Calculated properties

Formula & Space group & Functional & Compression modulus [GPa] \\
\hline
Ti₄Au₄Al₃Tl & P-43m, no. 215 & HISS & 135 \\